Computed values

hexagonal Pr5AgSn3 (P63/mcm, no. 193); r2SCAN+rVV10; G 34 GPa; Young's modulus (Y) 86 GPa
tetragonal Rb2CdSnTe4 (I-42m, no. 121); r²SCAN; bulk modulus K 17 GPa
triclinic Fe7Si4O16 (P1, no. 1); r2SCAN+U; heat of formation -2.23 eV/atom
cubic HfNb2Re (Fm-3m, no. 225); r²SCAN; heat of formation -0.10 eV/atom
ZnAlPSe (R3m), C on P's site; the study of a defect (r2SCAN, against HSE06's band edges); defect formation energy for a midgap Fermi level, minimized over the allowed atomic chemical potentials 1.21 eV
monoclinic Sc8NiCu2 (C2/m, no. 12); r²SCAN; G 36 GPa; Young's modulus (Y) 93 GPa
orthorhombic ErCd3 (Cmcm, no. 63); r²SCAN; density 9.19 g/cc; energy above the convex hull of competing phases -24 meV per atom; total DOS at the Fermi energy 0.41 per eV per atom
tetragonal La2AuSb4 (P-4m2, no. 115); r2SCAN+rVV10; net magnetization 0.00 μB/atom